Relaxed structures from a DFT study of W at the Σ3 (112)[1-10] symmetric tilt grain boundary in fcc Cu

They can include metastable forms and reference structures, such as a clean host or a free molecule. Learned potentials proposed many of the starting structures, and made any amorphous part.

A slab (Cu231W), relaxed in r2SCAN with the first 20 atoms held:
232
Lattice="5.0567 6.1932 0 -5.0567 6.1932 0 0 0 54.39" pbc="T T F"
Cu -2.526 3.67 26.237
Cu 0.003 3.67 26.237
Cu 2.531 3.67 26.237
Cu 0.003 9.863 26.237
Cu -3.79 5.796 26.675
Cu -1.262 5.796 26.675
Cu 1.267 5.796 26.675
Cu 3.795 5.796 26.675
Cu -1.262 1.969 27.656
Cu 1.267 1.969 27.656
Cu -1.262 8.162 27.656
Cu 1.267 8.162 27.656
Cu 0.003 0.103 28.703
Cu -1.262 4.193 28.675
Cu 1.267 4.193 28.675
Cu -2.526 6.297 28.703
Cu 0.003 6.297 28.703
Cu 2.531 6.297 28.703
Cu -1.262 10.386 28.675
Cu 1.267 10.386 28.675
Cu -1.273 3.739 6.444
Cu 1.292 3.691 6.438
Cu 1.219 9.885 6.438
Cu -1.272 10.002 6.386
Cu -2.551 5.747 7.047
Cu 0.007 5.747 7.048
Cu 2.517 5.787 7.078
Cu -0.006 11.981 7.078
Cu -1.272 1.632 7.733
Cu 1.228 1.612 7.738
Cu 1.285 7.806 7.737
W -1.272 7.853 7.678
Cu -2.53 3.687 8.54
Cu -0.019 3.688 8.54
Cu 2.498 3.731 8.556
Cu 0.01 9.925 8.556
Cu 3.782 5.805 9.248
Cu -3.789 5.8 9.267
Cu -1.274 5.781 9.271
Cu 1.24 5.8 9.267
Cu -0.013 1.662 9.983
Cu -2.534 7.864 9.973
Cu -0.014 7.865 9.974
Cu 2.521 7.856 9.984
Cu -1.274 3.729 10.732
Cu 1.248 3.736 10.724
Cu -1.274 9.942 10.723
Cu 1.261 9.93 10.725
Cu 2.517 5.802 11.446
Cu -0.008 11.995 11.446
Cu -2.539 5.8 11.46
Cu -0.009 5.8 11.46
Cu -1.273 1.663 12.18
Cu 1.254 1.673 12.184
Cu -1.273 7.863 12.176
Cu 1.257 7.866 12.184
Cu -2.537 3.733 12.914
Cu -0.008 3.733 12.914
Cu 2.522 3.734 12.91
Cu -0.011 9.927 12.91
Cu -3.802 5.798 13.644
Cu -1.272 5.798 13.646
Cu 1.258 5.798 13.644
Cu 3.785 5.794 13.643
Cu -0.011 1.667 14.373
Cu -2.534 7.861 14.369
Cu -0.008 7.861 14.37
Cu 2.526 7.86 14.373
Cu -1.27 3.729 15.1
Cu 1.259 3.729 15.101
Cu -1.27 9.922 15.106
Cu 1.258 9.923 15.101
Cu -2.533 5.792 15.833
Cu -0.007 5.791 15.834
Cu 2.522 5.792 15.832
Cu -0.005 11.985 15.832
Cu -1.269 1.662 16.565
Cu 1.259 1.662 16.556
Cu -1.269 7.855 16.561
Cu 1.259 7.855 16.556
Cu -2.532 3.724 17.295
Cu -0.005 3.724 17.296
Cu 2.523 3.725 17.297
Cu -0.003 9.919 17.297
Cu -3.796 5.786 18.023
Cu -1.267 5.787 18.027
Cu 1.261 5.786 18.023
Cu 3.789 5.787 18.021
Cu -0.001 1.659 18.746
Cu -2.532 7.852 18.744
Cu -0.001 7.852 18.744
Cu 2.524 7.852 18.746
Cu -1.266 3.721 19.495
Cu 1.262 3.722 19.496
Cu -1.266 9.915 19.494
Cu 1.263 9.915 19.496
Cu -2.531 5.783 20.211
Cu 0 5.783 20.211
Cu 2.528 5.783 20.21
Cu -0.002 11.976 20.21
Cu -1.265 1.656 20.927
Cu 1.264 1.656 20.93
Cu -1.265 7.849 20.926
Cu 1.263 7.849 20.93
Cu -2.528 3.717 21.703
Cu -0.001 3.717 21.703
Cu 2.528 3.717 21.702
Cu 0 9.91 21.702
Cu -3.792 5.774 22.392
Cu -1.263 5.774 22.39
Cu 1.266 5.774 22.392
Cu 3.793 5.774 22.392
Cu 0.001 1.652 23.104
Cu -2.526 7.845 23.104
Cu 0.001 7.845 23.104
Cu 2.53 7.845 23.104
Cu -1.262 3.711 23.932
Cu 1.266 3.711 23.931
Cu -1.262 9.904 23.931
Cu 1.266 9.904 23.931
Cu -2.526 5.763 24.555
Cu 0.002 5.763 24.555
Cu 2.531 5.763 24.556
Cu 0.002 11.956 24.556
Cu -1.261 1.648 25.265
Cu 1.268 1.648 25.265
Cu -1.261 7.842 25.267
Cu 1.268 7.841 25.265
Cu 0.004 2.363 29.819
Cu -2.525 8.556 29.82
Cu 0.004 8.556 29.82
Cu 2.532 8.556 29.819
Cu -3.788 6.605 30.742
Cu -1.26 6.605 30.742
Cu 1.268 6.605 30.742
Cu 3.797 6.604 30.742
Cu -2.523 4.521 31.043
Cu 0.005 4.521 31.043
Cu 2.534 4.521 31.043
Cu 0.005 10.714 31.043
Cu -1.259 2.551 32.006
Cu 1.269 2.551 32.007
Cu -1.259 8.744 32.006
Cu 1.269 8.744 32.006
Cu 0.004 0.494 32.82
Cu -2.524 6.688 32.82
Cu 0.004 6.688 32.82
Cu 2.532 6.688 32.82
Cu -1.261 4.624 33.361
Cu 1.267 4.625 33.36
Cu -1.261 10.818 33.361
Cu 1.267 10.818 33.36
Cu 0.003 2.587 34.195
Cu -2.526 8.78 34.195
Cu 0.003 8.78 34.195
Cu 2.531 8.78 34.195
Cu -3.791 6.709 34.951
Cu -1.262 6.709 34.951
Cu 1.266 6.709 34.951
Cu 3.795 6.709 34.951
Cu -2.528 4.648 35.605
Cu 0.001 4.648 35.605
Cu 2.529 4.648 35.604
Cu 0.001 10.841 35.604
Cu -1.264 2.593 36.381
Cu 1.264 2.593 36.381
Cu -1.264 8.786 36.381
Cu 1.264 8.786 36.381
Cu -0.001 0.525 37.118
Cu -2.53 6.718 37.118
Cu -0.001 6.718 37.118
Cu 2.527 6.718 37.118
Cu -3.795 4.657 37.817
Cu -1.266 4.657 37.817
Cu 1.262 4.657 37.817
Cu 3.79 4.657 37.817
Cu -0.002 2.596 38.567
Cu -2.53 8.79 38.567
Cu -0.002 8.79 38.567
Cu 2.526 8.79 38.567
Cu -3.796 6.725 39.3
Cu -1.267 6.725 39.3
Cu 1.261 6.725 39.3
Cu 3.79 6.725 39.3
Cu -2.533 4.662 40.017
Cu -0.004 4.662 40.017
Cu 2.524 4.662 40.017
Cu -0.004 10.856 40.017
Cu -1.269 2.601 40.753
Cu 1.259 2.601 40.753
Cu -1.269 8.794 40.753
Cu 1.259 8.794 40.753
Cu -0.006 0.535 41.485
Cu -2.534 6.729 41.485
Cu -0.006 6.729 41.485
Cu 2.523 6.729 41.485
Cu -3.799 4.666 42.214
Cu -1.27 4.666 42.214
Cu 1.258 4.666 42.214
Cu 3.786 4.666 42.214
Cu -0.006 2.604 42.942
Cu -2.535 8.797 42.942
Cu -0.006 8.797 42.942
Cu 2.522 8.797 42.942
Cu -3.8 6.733 43.672
Cu -1.272 6.733 43.672
Cu 1.257 6.733 43.672
Cu 3.785 6.733 43.672
Cu -2.537 4.664 44.41
Cu -0.009 4.664 44.41
Cu 2.52 4.664 44.41
Cu -0.009 10.857 44.41
Cu -1.274 2.608 45.128
Cu 1.255 2.608 45.128
Cu -1.274 8.801 45.128
Cu 1.255 8.801 45.128
Cu -0.01 0.508 45.842
Cu -2.538 6.701 45.842
Cu -0.01 6.701 45.842
Cu 2.519 6.701 45.842
Cu -1.274 4.65 46.641
Cu 1.254 4.65 46.641
Cu 3.783 4.65 46.641
Cu 1.254 10.843 46.641
Cu -0.009 2.606 47.296
Cu -2.538 8.8 47.296
Cu -0.009 8.8 47.296
Cu 2.519 8.799 47.296
Cu -3.802 6.773 47.925
Cu -1.273 6.774 47.925
Cu 1.255 6.773 47.925
Cu 3.783 6.773 47.925

A slab (Cu231W, net moment 1 μB), relaxed in r2SCAN with the first 20 atoms held:
232
Lattice="5.0567 6.1932 0 -5.0567 6.1932 0 0 0 54.39" pbc="T T F"
Cu -2.526 3.67 26.237
Cu 0.003 3.67 26.237
Cu 2.531 3.67 26.237
Cu 0.003 9.863 26.237
Cu -3.79 5.796 26.675
Cu -1.262 5.796 26.675
Cu 1.267 5.796 26.675
Cu 3.795 5.796 26.675
Cu -1.262 1.969 27.656
Cu 1.267 1.969 27.656
Cu -1.262 8.162 27.656
Cu 1.267 8.162 27.656
Cu 0.003 0.103 28.703
Cu -1.262 4.193 28.675
Cu 1.267 4.193 28.675
Cu -2.526 6.297 28.703
Cu 0.003 6.297 28.703
Cu 2.531 6.297 28.703
Cu -1.262 10.386 28.675
Cu 1.267 10.386 28.675
Cu -1.275 3.772 6.471
Cu 1.253 3.772 6.472
Cu -1.275 9.965 6.472
Cu 1.253 9.965 6.471
Cu -2.54 5.799 7.1
Cu -0.011 5.799 7.1
Cu 2.517 5.799 7.1
Cu -0.011 11.992 7.1
Cu -1.276 1.649 7.755
Cu 1.252 1.649 7.755
Cu -1.276 7.842 7.755
Cu 1.252 7.842 7.755
Cu -2.54 3.701 8.555
Cu -0.012 3.701 8.555
Cu 2.517 3.701 8.555
Cu -0.012 9.894 8.555
Cu -3.804 5.801 9.267
Cu -1.276 5.801 9.267
Cu 1.253 5.801 9.267
Cu 3.781 5.801 9.267
Cu -0.011 1.664 9.986
Cu -2.539 7.858 9.986
Cu -0.011 7.858 9.986
Cu 2.518 7.858 9.986
Cu -1.274 3.734 10.724
Cu 1.255 3.734 10.724
Cu -1.274 9.927 10.724
Cu 1.255 9.927 10.724
Cu -2.537 5.798 11.454
Cu -0.008 5.798 11.454
Cu 2.52 5.798 11.454
Cu -0.008 11.991 11.454
Cu -1.272 1.668 12.179
Cu 1.256 1.668 12.179
Cu -1.272 7.861 12.179
Cu 1.256 7.861 12.179
Cu -2.536 3.731 12.913
Cu -0.008 3.731 12.913
Cu 2.52 3.731 12.913
Cu -0.008 9.924 12.913
Cu -3.8 5.796 13.645
Cu -1.271 5.796 13.645
Cu 1.257 5.796 13.645
Cu 3.785 5.796 13.645
Cu -0.006 1.665 14.372
Cu -2.534 7.859 14.372
Cu -0.006 7.859 14.372
Cu 2.522 7.859 14.371
Cu -1.269 3.728 15.102
Cu 1.259 3.728 15.102
Cu -1.269 9.921 15.102
Cu 1.259 9.922 15.102
Cu -2.533 5.791 15.833
Cu -0.004 5.791 15.833
Cu 2.524 5.791 15.833
Cu -0.004 11.984 15.833
Cu -1.268 1.662 16.56
Cu 1.26 1.662 16.56
Cu -1.268 7.855 16.56
Cu 1.26 7.855 16.56
Cu -2.532 3.725 17.296
Cu -0.004 3.725 17.296
Cu 2.525 3.725 17.296
Cu -0.004 9.918 17.296
Cu -3.795 5.787 18.023
Cu -1.267 5.787 18.023
Cu 1.262 5.787 18.023
Cu 3.79 5.787 18.023
Cu -0.002 1.659 18.746
Cu -2.53 7.852 18.746
Cu -0.002 7.852 18.746
Cu 2.527 7.852 18.746
Cu -1.265 3.721 19.495
Cu 1.263 3.721 19.495
Cu -1.265 9.915 19.495
Cu 1.263 9.915 19.495
Cu -2.529 5.782 20.211
Cu -0.001 5.782 20.21
Cu 2.528 5.782 20.211
Cu -0.001 11.976 20.21
Cu -1.264 1.655 20.929
Cu 1.264 1.655 20.929
Cu -1.264 7.848 20.929
Cu 1.264 7.848 20.929
Cu -2.528 3.716 21.702
Cu 0 3.716 21.702
Cu 2.529 3.717 21.702
Cu 0 9.91 21.702
Cu -3.791 5.774 22.392
Cu -1.263 5.774 22.392
Cu 1.265 5.774 22.392
Cu 3.794 5.774 22.392
Cu 0.002 1.652 23.105
Cu -2.526 7.845 23.104
Cu 0.002 7.845 23.105
Cu 2.53 7.845 23.104
Cu -1.262 3.711 23.931
Cu 1.267 3.711 23.931
Cu -1.262 9.904 23.931
Cu 1.267 9.904 23.931
Cu -2.526 5.763 24.555
Cu 0.003 5.763 24.556
Cu 2.531 5.763 24.555
Cu 0.003 11.956 24.556
Cu -1.26 1.648 25.266
Cu 1.268 1.648 25.266
Cu -1.26 7.841 25.266
Cu 1.268 7.841 25.266
Cu 0.004 2.363 29.82
Cu -2.525 8.556 29.819
Cu 0.004 8.556 29.82
Cu 2.532 8.556 29.82
Cu -3.788 6.604 30.742
Cu -1.26 6.604 30.742
Cu 1.268 6.604 30.742
Cu 3.797 6.604 30.742
Cu -2.523 4.52 31.042
Cu 0.005 4.521 31.045
Cu 2.534 4.521 31.044
Cu 0.005 10.714 31.044
Cu -1.259 2.55 32.007
Cu 1.27 2.55 32.006
Cu -1.26 8.743 32.006
Cu 1.269 8.743 32.006
Cu 0.004 0.493 32.82
Cu -2.525 6.687 32.821
Cu 0.004 6.687 32.82
Cu 2.532 6.686 32.819
Cu -1.262 4.623 33.359
Cu 1.267 4.623 33.361
Cu -1.261 10.817 33.361
Cu 1.268 10.816 33.359
Cu 0.004 2.585 34.193
Cu -2.526 8.779 34.197
Cu 0.002 8.778 34.193
Cu 2.531 8.779 34.195
Cu -3.791 6.707 34.952
Cu -1.262 6.707 34.952
Cu 1.267 6.707 34.952
Cu 3.793 6.707 34.951
Cu -2.528 4.646 35.605
Cu 0 4.646 35.604
Cu 2.529 4.646 35.605
Cu 0.001 10.84 35.604
Cu -1.263 2.591 36.379
Cu 1.263 2.591 36.382
Cu -1.264 8.785 36.382
Cu 1.263 8.784 36.379
Cu -0.002 0.522 37.118
Cu -2.53 6.716 37.117
Cu -0.001 6.715 37.118
Cu 2.527 6.717 37.12
Cu -3.795 4.655 37.818
Cu -1.267 4.655 37.818
Cu 1.261 4.655 37.818
Cu 3.79 4.656 37.818
Cu -0.003 2.595 38.568
Cu -2.531 8.787 38.567
Cu -0.002 8.788 38.567
Cu 2.526 8.789 38.56
Cu -3.797 6.723 39.299
Cu -1.267 6.722 39.299
Cu 1.26 6.723 39.302
Cu 3.79 6.723 39.302
Cu -2.533 4.662 40.019
Cu -0.004 4.66 40.02
Cu 2.524 4.659 40.019
Cu -0.005 10.854 40.02
Cu -1.274 2.599 40.75
Cu 1.258 2.601 40.753
Cu -1.268 8.795 40.753
Cu 1.264 8.793 40.75
Cu -0.009 0.534 41.487
Cu -2.535 6.729 41.481
Cu -0.003 6.727 41.487
Cu 2.522 6.723 41.487
Cu -3.799 4.664 42.214
Cu -1.271 4.664 42.214
Cu 1.26 4.667 42.224
Cu 3.783 4.667 42.224
Cu -0.014 2.606 42.933
Cu -2.536 8.796 42.934
Cu 0 8.799 42.933
Cu 2.521 8.787 42.941
Cu -3.805 6.725 43.663
Cu -1.269 6.724 43.663
Cu 1.256 6.732 43.683
Cu 3.785 6.733 43.683
Cu -2.538 4.655 44.397
Cu -0.01 4.667 44.42
Cu 2.52 4.673 44.432
Cu -0.007 10.86 44.419
Cu -1.277 2.605 45.139
Cu 1.247 2.607 45.111
Cu -1.265 8.8 45.11
Cu 1.259 8.798 45.138
Cu -2.537 6.685 45.839
Cu 0.003 0.528 45.852
Cu -0.021 6.722 45.852
Cu 2.519 6.706 45.859
Cu -3.791 4.647 46.635
Cu -1.284 4.647 46.636
Cu 1.224 4.681 46.691
Cu 3.814 4.681 46.69
W -2.536 8.775 47.299
Cu 2.52 8.809 47.32
Cu -0.028 2.623 47.363
Cu 0.012 8.817 47.364
Cu -3.824 6.727 48.004
Cu -1.25 6.727 48.003
Cu 1.262 6.79 47.953
Cu 3.778 6.79 47.952
